Calculated properties

With HSE06-D3(BJ)//r2SCAN+rVV10, we obtain for the reaction Si(SiH3)4(g) → Si(SiH3)3* + SiH3* (dissociative adsorption; the two halves go to facing atoms of two dimer rows) at whichever two nearby dimer atoms give the lowest path (bare Ge and bare Ge) on clean Ge(001)-2×1 (2.56 nm² cell) (remark: not checked against measurements) a binding energy before reaction (negative if bound) of -1.37 eV, an E_rxn (product vs. separated reactants) of -2.40 eV and a reaction energy for the lowest-energy site found, from separated reactants to product of -2.79 eV.
Calculations on a random O atom in amorphous In-Ga-Zn oxide (In:Ga:Zn = 4:1:1) (defect-free) with LAK with a full core hole on r2SCAN geometries (remark: such values missed their lab check; a learned potential made the glass) yield an O K-edge XAS onset energy averaged over 56 sites (at a cross section of 0.25 Mb, broadened by 1 eV, aligned to the experimental ZnO peak) of 531.77 eV, an onset energy E_onset of the O K absorption edge at 0.25 Mb (smallest of 56 site values, 1 eV broadening, calibrated against the measured ZnO peak) of 530.85 eV, an O K-edge XANES onset energy (maximum across 56 sites, 0.25 Mb cross-section criterion, 1 eV broadening, energy scale aligned with the measured ZnO peak) of 532.73 eV, a spread (1 s.d.) of the X-ray absorption onset at the oxygen K edge among 56 sites of 0.44 eV and a site-averaged oxygen K-edge X-ray absorption onset for the 9 atoms bound to 2 indium and 1 gallium (taken at 0.25 Mb after 1 eV broadening and calibration to the experimental peak of ZnO) of 531.86 eV.
Calculations on the nearest metal to an H on metal at an O vacancy holding two H (charge 0) in Ga-Zn-O in the amorphous phase (Ga:Zn at. ratio 1:5) with r2SCAN ΔSCF (remark: not checked against measurements; a learned potential made the glass; most sites include a lasting rearrangement of the glass) yield a Zn 2p core-level binding energy shift relative to the Zn average in the defect-free film (maximum over 10 sites where the atom is Zn) of 0.68 eV and an intersite spread in the chemical shift of the Zn 2p photoelectron binding energy (1σ, restricted to the 10 sites where that atom is Zn) of 0.31 eV.
With HSE06+rVV10 on r2SCAN+rVV10 geometries, we obtain for one Zr atom on suspended single-layer 1H-MoTe2 containing one Mo vacancy (remark: not checked against measurements; a trap on the path costs more to leave; leaving the opening costs more) a through-sheet diffusion barrier from where the atom lands of 0.20 eV.
With r2SCAN+rVV10, we obtain for an isolated Na adatom on clean anatase TiO2(101) (remark: this method missed its lab check on barriers) a minimum activation energy for surface diffusion by hopping of 0.614 eV and a surface migration energy by the hopping mechanism, second easiest direction of 1.035 eV.
With PBEsol on HSE06 geometries, we obtain for the (Mg_Si + Ga_Si) complex in 4H-silicon carbide (4H, charge state -1, S = 1, Si(h) and Si(k) sites, approx. C1 symmetry) (remark: such values missed their lab check; the ground state is unsure; not corrected for spin contamination; D's sign means little) a DSS of 1186 MHz and a magnitude of the zero-field splitting parameter E (spin-spin contribution only) of 355 MHz.
With PBEsol on HSE06 geometries, we obtain for the (Sc_Ga + B_Ga) complex in hexagonal gallium(III) nitride (charge +1, spin 1/2, about Cs symmetry, nucleus: N with 3 Ga at 1.94 to 1.96 Å, with the most spin) an isotropic ¹⁴N hfcc of 20.2 MHz, a dipolar hyperfine coupling T of ¹⁴N (A∥ = A_iso + 2T) of 28.5 MHz, a CQ(¹⁴N) of 2.77 MHz and a N↑ − N↓ in the atom's Voronoi cell of 0.629 electrons.
Calculations on the (C_N + C_N) complex in wurtzite aluminum nitride (charge -1, spin 1/2, about Cs symmetry, nucleus: Al with 3 N at 1.90 to 1.91 Å and 1 C at 1.91 Å, 3.63 Å from the atom with the most spin, mean of 2 alike) with r2SCAN on HSE06 geometries yield a ²⁷Al CQ of -7.91 MHz and a N↑ − N↓ in the atom's Voronoi cell of 0.002 electrons.